Computed values

Formula  Space group  Method  Bulk modulus [GPa]
La2 Sn7 Y1  Cmmm  r2SCAN  58
MnSc2TiO6  R3  r2SCAN+U  178
Mn1 Ru4 Si2 V1  R-3m  r2SCAN  262
Ta2 V3 W1  R-3m  r2SCAN  231